{"formula": "α-phase Al2O3(0001) surface after hydroxylation, with an areal density of bridging OH of 15.3 nm⁻²", "case": "reaction O-H* + O-MoCl4* → (O)2MoCl3* + HCl (later ligand exchange; following O-H* + MoCl5 → O-MoCl4* + HCl; the grafted Mo is bonded to one O of the surface), cell cross-section 1.37 nm² parallel to the surface", "xc": "HSE06-D3(BJ)//r2SCAN+rVV10", "remark": "r2SCAN+rVV10 missed its lab check on barriers; other bonds change too", "energy barrier of the reverse surface reaction, from adsorbed products [eV]": 1.18}
{"formula": "Si0.5Ge0.5(100)-(2×1), with one Cl on each dimer atom", "case": "etch step (*Ge)(*Si)(*SiCl)GeCl + HCl(g) → (*Ge)(*SiCl)GeCl2 + *SiH (HCl breaking the Ge-Si back bond), at the Ge that starts bonded to Cl at 2.16, Si at 2.41, Si at 2.47 and Ge at 2.44 Å, whose 2.41 Å bond breaks, 1.22 nm² cell", "xc": "HSE06-D3(BJ)//r2SCAN+rVV10", "remark": "r2SCAN+rVV10 missed its lab check on barriers; a higher saddle may lie on the way; a lower path may exist; one random arrangement of the alloy; other bonds change too; the product probably lies well above its usual form", "reverse barrier [eV]": 0.93}
{"formula": "otherwise clean 2×1-reconstructed Si(001) under an in-plane strain of +3.0%", "case": "reaction SiH2Cl* → SiH2* + Cl* (decomposition of an adsorbed fragment; the group's Cl moves to a surface Si atom that is three or more bonds from its site, and its Si atom bonds to a surface Si atom that is two bonds from its site) at the two atoms of one dimer (Si-SiH2Cl and Si-Cl), cell cross-section 2.51 nm² parallel to the surface", "xc": "rev-vdW-DF2//r2SCAN+rVV10", "remark": "r2SCAN+rVV10 missed its lab check on barriers; a bare dimer is flat rather than buckled in some state; its electronic state is in doubt; on this stretched face a flat dimer may be lower; the path was followed in a higher electronic state", "reverse barrier [eV]": 0.92}
{"formula": "H-terminated GaN(0001)", "case": "reaction GaCH3(g) + H* → GaH(CH3)* (insertion in a surface bond) at a surface Ga atom, 0.75 ML H coverage, 1.05 nm² surface cell", "xc": "HSE06-D3(BJ)//r2SCAN+rVV10", "remark": "not checked against measurements; other bonds change too", "reverse barrier [eV]": 1.39}
{"formula": "N vacancy close to the Si3N4/GaN interface for the two polar orientations of GaN", "case": "1.4 Å into the GaN from interface 1, the Ga face, (0001), of GaN against Si3N4, total charge +1, reaction: the N vacancy + H2 → 2 H on its cations", "xc": "r2SCAN meta-GGA", "remark": "one path at one site in one model; not checked against measurements", "reverse barrier [eV]": 1.98}
{"formula": "trivalent silicon defect bonded to three Si atoms near the interface of HfO2/SiO2 on Si(001)", "case": "0.4 Å into the Si from interface 1, the upper (001) face of Si against SiO2, total charge +1, reaction: Si-H + H on an anion → bare Si + H2", "xc": "HSE06 hybrid DFT", "remark": "one path at one site in one model; the products have a lower arrangement; this method missed its lab check", "reverse barrier [eV]": 0.79}
{"formula": "an O vacancy near the interface of amorphous Al2O3 on amorphous In3GaZn2O8", "case": "1.4 Å into the amorphous Al2O3 from interface 2, total charge +1, reaction: H in the O vacancy → the vacancy + H on a nearby anion", "xc": "HSE06 hybrid DFT", "remark": "one path at one site in one model; the products have a lower arrangement; not checked against measurements", "reverse barrier [eV]": 0.74, "energy of the final state relative to the initial state [eV]": 1.24}
{"formula": "Ge dangling bond back-bonded to three Ge atoms near the SiO2/Ge(001) interface", "case": "0.7 Å into the Ge from interface 1, total charge +1, reaction: Ge-H + H on an anion → bare Ge + H2", "xc": "r2SCAN meta-GGA", "remark": "one path at one site in one model; not checked against measurements", "reverse barrier [eV]": 0.26}
{"formula": "a regular Hf-O bond near the interface of amorphous HfO2 on amorphous In2O3", "case": "2.0 Å into the amorphous HfO2 from interface 1, total charge 0, reaction: Hf-O + H2 → Hf-H + H-O", "xc": "r2SCAN+rVV10", "remark": "one path at one site in one model; an end point may not be fully relaxed; the path dips below its end; the products have a lower arrangement; not checked against measurements", "reverse barrier [eV]": 0.44, "energy of the final state relative to the initial state [eV]": 0.94}
{"formula": "NH2/NH-terminated a-Si3N4 (4.3 NH2 nm⁻², 4.3 NH nm⁻²)", "case": "etch step (*N)3Si(NH2) + HF(g) + H2O(g) → (*N)3SiF + H2O(g) + NH3(g) (HF replacing NH2, with H2O as the proton's relay), Si center with Si-N distances of 1.73, 1.73, 1.79 and 1.79 Å before reaction, 1.73 Å bond cleaved, 1.16 nm² simulation cell", "xc": "RPBE//r2SCAN+rVV10", "remark": "r2SCAN+rVV10 missed its lab check on barriers; a higher saddle may lie on the way; its edge-sharing tetrahedra may be unusually reactive; one patch of a glass that a learned potential made; one site of one small amorphous model; the saddle covers only a later part of the step; the saddle covers only part of the step; the surface is metastable, as it has a lower form", "backward activation energy E_a,b (adsorbed products as reference) [eV]": 1.55}
{"formula": "two-Si-backed N dangling-bond trap near the Si3N4-on-Si(001) interface", "case": "0.1 Å into the Si from interface 2, total charge +1, reaction: N-H → bare N + H in a nearby bond", "xc": "HSE06 hybrid DFT", "remark": "one path at one site in one model; the products have a lower arrangement; not checked against measurements", "reverse barrier [eV]": 0.37}
{"formula": "Pt(111) with 0.9 F per nm² on its terrace", "case": "etch step *PtF + *F → PtF2(g) (the Pt is an adatom, and takes F from the terrace), 1.07 nm² cell", "xc": "r2SCAN+rVV10", "remark": "not checked against measurements; its electronic state is in doubt; the product is barely a minimum", "transition-state energy relative to the adsorbed products [eV]": 0.01}
{"formula": "near-interface O vacancy in interface model 2 of SiO2 on Si(001)", "case": "5.0 Å into the amorphous SiO2 from interface 1, total charge +1, reaction: Si-H-Si → Si-Si + H on a nearby anion", "xc": "HSE06 hybrid DFT", "remark": "one path at one site in one model; the products have a lower arrangement; not checked against measurements", "reverse barrier [eV]": 1.28, "energy of the final state relative to the initial state [eV]": 1.14}
{"formula": "(0001) face of alpha-quartz SiO2 bearing 9.7 geminal silanols per square nanometer", "case": "etch step (*O)Si(OH)3 + H2O(g) + NH3(g) → *OH + NH3(g) + Si(OH)4(g) (H2O breaking the last Si-O back bond, with NH3 as the proton's relay; once the site has reacted with 1 H2O), computational cell spanning 1.44 nm² in the surface plane", "xc": "r2SCAN+rVV10", "remark": "this method missed its lab check on barriers; other bonds change too", "backward activation energy E_a,b (adsorbed products as reference) [eV]": 0.39, "effective activation energy E_a,eff (largest rise from any state to any subsequent state, desorption included) [eV]": 2.21}
{"formula": "As_2O≡Ga• centre near the interface of Al2O3 on Ga-terminated GaAs(001)", "case": "0.8 Å into the GaAs from interface 1, the upper cation-terminated (001) face of GaAs against Al2O3, total charge 0, reaction: Ga-H + H′2 → Ga-H′ + HH′", "xc": "HISS", "remark": "one path at one site in one model; a doubtful saddle; no saddle lies above both ends; not checked against measurements", "reverse barrier [eV]": 1.03}
{"formula": "near-interface Ga dangling bond with three As back-bonds at HfO2/GaAs(110)", "case": "1.0 Å into the GaAs from interface 1, the upper (110) face of GaAs against HfO2, total charge 0, reaction: Ga• + H2 → Ga-H + H", "xc": "RPBE", "remark": "one path at one site in one model; the H2 is bound to the site; the released atom ends up bonded, not free; the products have a lower arrangement; not checked against measurements", "reverse barrier [eV]": 0.37, "energy of the final state relative to the initial state [eV]": 0.33}
{"formula": "fluorinated anatase TiO2(001), with 4.7 terminal F per nm²", "case": "etch step HBr(g) → Br (on 1 Ti) + H (on 1 O) (HBr splitting its H-Br bond, starting over Ti and O), 1.28 nm² cell", "xc": "rev-vdW-DF2//r2SCAN+rVV10", "remark": "not checked against measurements; a higher saddle may lie on the way; the saddle covers only a later part of the step; the saddle covers only part of the step", "reverse barrier [eV]": 0.63}
{"formula": "O dangling bond (backed by one Si) near the interface of SiO2 on the polar faces of 4H-SiC", "case": "3.3 Å into the amorphous SiO2 from interface 1, the Si face, (0001), of 4H-SiC against SiO2, total charge 0, reaction: O-H → bare O + H on a nearby anion", "xc": "HSE06 hybrid DFT", "remark": "one path at one site in one model; the products have a lower arrangement; not checked against measurements", "reverse barrier [eV]": 0.03, "energy of the final state relative to the initial state [eV]": 2.60}
{"formula": "otherwise clean Si(001)-2×1 with one C atom substituted at the nearest equivalent top-layer site that is not bonded to the site", "case": "reaction SiH3* → SiH2* + H* (decomposition of an adsorbed fragment; the group's H moves to a surface Si atom that is three or more bonds from its site, and its Si atom bonds to a surface Si atom that is bonded to its site) at the two atoms of one dimer (Si-SiH3 and Si-H), cell cross-section 2.36 nm² parallel to the surface", "xc": "RPBE//r2SCAN+rVV10", "remark": "r2SCAN+rVV10 missed its lab check on barriers; a bare dimer is flat rather than buckled in some state; a lower path may exist; a spin crossing wasn't calculated; a structure isn't fully relaxed; its electronic state is in doubt; the product isn't quite the equation's", "reverse activation barrier with an intermediate as starting state [eV]": 0.40}
{"formula": "O vacancy near the interface of an amorphous HfO2 layer on a WSe2 monolayer", "case": "2.0 Å into the amorphous HfO2 from interface 1, total charge 0, reaction: the O vacancy + H2 → 2 H on its cations", "xc": "HISS", "remark": "one path at one site in one model; the H2 is bound to the site; a doubtful saddle; no saddle lies above both ends; not checked against measurements", "reverse barrier [eV]": 2.00}
{"formula": "normal Hf-O bond near the interface of a-HfO2 on a-InGa3Zn2O8", "case": "3.0 Å into the amorphous HfO2 from interface 1, total charge 0, reaction: Hf-O + H2O → Hf-OH + H-O", "xc": "HSE06 hybrid DFT", "remark": "one path at one site in one model; a route with other bond changes is lower; an end point may not be fully relaxed; may include a change elsewhere in the stack; the products have a lower arrangement; not checked against measurements", "reverse barrier [eV]": 0.70}
{"formula": "oxygen vacancy near the a-Al2O3/a-InGaZn4O7 interface", "case": "1.3 Å into the amorphous Al2O3 from interface 2, total charge +1, reaction: H in the O vacancy → the vacancy + H on a nearby anion", "xc": "r2SCAN meta-GGA", "remark": "one path at one site in one model; the products have a lower arrangement; not checked against measurements", "reverse barrier [eV]": 0.18, "energy of the final state relative to the initial state [eV]": 1.62}
{"formula": "GaAs(110), with one OH on each top Ga and one H on each top As", "case": "etch step *Ga + *AsH2 + HF(g) → *Ga-F + AsH3(g) (HF turning AsH2 into AsH3; once the site has reacted with 1 HF), simulation cell with a 1.35 nm² cross-section parallel to the surface", "xc": "RPBE//r2SCAN+rVV10", "remark": "not checked against measurements; a higher saddle may lie on the way; a lower path may exist; a surface atom is also pulled from its site; the saddle covers only a later part of the step; the saddle covers only part of the step; the surface is metastable, as it has a lower form", "transition-state energy relative to the adsorbed products [eV]": 0.25}
{"formula": "oxygen vacancy near the a-Al2O3/a-InGaZnO4 interface", "case": "2.0 Å into the amorphous Al2O3 from interface 2, total charge +2, reaction: H in the O vacancy + H on a nearby anion → the vacancy + H2", "xc": "r2SCAN meta-GGA", "remark": "one path at one site in one model; may include a change elsewhere in the stack; an end point may not be fully relaxed; not checked against measurements", "reverse barrier [eV]": 0.75}